Simulation summary

amorphous InGaZnO4 of low density (4.75 g/cm³), O atom (bonded to 1 In and 2 Ga; 3.95 Å from the defect) at interstitial H (charge +1; as a hydroxyl; nearest metals Zn at 2.4 Å, In at 2.5 Å, Zn at 2.8 Å, Zn at 2.9 Å and Ga at 3.2 Å) by HSE06 on r2SCAN geometries (remark: such values missed their lab check; a learned potential made the glass; includes a lasting rearrangement of the glass) → quadrupole coupling C_Q of ¹⁷O 6.35 MHz